formula, case, theory, remark, result
perovskite BaTiO3 with 7 Hf for Ti in 8 formula units, "one quasi-random cell, stress-free, space group Pm-3m, pseudocubic axes a ≤ b ≤ c", r2SCAN+rVV10, not checked against measurements, a 4.143 Å; lattice parameter b 4.143 Å; unit cell parameter c 4.143 Å; V/f.u. 71.13 Å3; average bond angle at the anions bridging octahedra 180.0 deg
AlN in the zinc blende structure with beryllium occupying 8.33% of the cation sites and oxygen 8.33% of the anion sites, "zero stress, one Al44Be4N44O4 special quasirandom structure (SQS)", r2SCAN+rVV10, not checked against measurements, lattice constant a 4.337 Å
"neodymium-doped GaN, hexagonal BN-like polymorph with planarity enforced, 4.17% cation-site doping", "zero stress, one Ga46Nd2N48 special quasirandom structure (SQS)", r2SCAN+rVV10, not checked against measurements, lattice constant a 3.337 Å; c lattice parameter 4.739 Å
"indium-doped wurtzite AlN, 25% of cation sites, column-ordered along the c direction", unstrained Al36In12N48 supercell, PBEsol, not checked against measurements, lattice constant a 3.214 Å; c lattice parameter 5.166 Å
perovskite SrHfO3 with 1 Sr replaced by Mg in a supercell of 8 formula units, "stress-free, space group Pm, pseudocubic axes a ≤ b ≤ c", r2SCAN+rVV10, not checked against measurements, "a 4.058 Å; lattice parameter b 4.060 Å; unit cell parameter c 4.063 Å; V/f.u. 66.94 Å3; average bond angle at the anions bridging octahedra 155.0 deg; maximum absolute deviation of the lattice angles α, β, γ from 90° 0.7 deg"
Ba-doped polar orthorhombic HfO2 (Pca2₁) with Ba on 3.12% of cation sites and charge-compensating vacancies on 1.56% of O sites, "(111) layer biaxially strained by 0%, one Hf31BaO63 quasirandom cell, no configurational averaging", r2SCAN, not checked against measurements, lattice constant a 5.268 Å; lattice constant b 5.034 Å; c lattice parameter 5.084 Å
"polar o-phase ZrO2 with Ge on 6.25% of cation sites, the dopants occupying neighbouring cation planes one after another, perpendicular to the Pca2_1 c axis", unstrained Zr30Ge2O64 supercell, PBEsol, not checked against measurements, lattice constant a 5.277 Å; lattice constant b 5.037 Å; c lattice parameter 5.059 Å
180° domain boundary on (21-30) in wurtzite Al0.833Y0.167N, "an IDB* broken by a kink at every 2.5 cells, which steps forward by shifting these kinks along, for one random draw of 216 sites with no configurational averaging", r2SCAN+rVV10, -, unit-cell parameter a in the single-domain state 3.221 Å; c-axis length of the single-domain crystal 5.089 Å